Calculated properties

| Compound | Case | Method | Remark | A_iso(⁷⁵As) [MHz] | Axial component T of the As-75 hyperfine tensor (A∥ = a_iso + 2T) [MHz] |
|---|---|---|---|---|---|
| zinc-blende GaAs | Sn-for-Ga substitution complexed with the As vacancy, charge +1, spin 1/2, about Cs symmetry, nucleus: As with 3 Ga at 2.44 to 2.46 Å and 1 Sn at 2.73 Å, 5.99 Å from the atom with the most spin | PBEsol on HSE06 geometries | this charge is never the stable one; the isotropic part lacks core polarization; in a test radical the isotropic part was over 25% off the all-electron value | 243 | 20.8 |